| compound | space group | case | theory | work function [eV] |
|---|---|---|---|---|
| PdCu$_3$(10-10) surface | P6$_3$/mmc | 9.0 Å thick film | PBEsol | 5.01 |
| Fe$_2$NiAs(100) surface | I-4 | 9.1 Å thick film | optB88-vdW | 4.27 |
| RuFeIr$_4$(110) surface | Pmmm | 6.5 Å thick film | PBEsol | 5.35 |
| NbVB(100) surface | I4/mmm | 9.9 Å thick film | r2SCAN | 3.97 |